DFT-PBEsol gives Mn replacing Ga in gallium mononitride (GaN) (charge state +2, 2 unpaired electrons) (remark: from a small supercell, whose images affect the defect strongly) an on-site force constant of Mn (softest direction) of 25.8 eV/Å², an on-site force constant of Mn (intermediate direction) of 27.0 eV/Å² and an on-site force constant of Mn (stiffest direction) of 27.0 eV/Å².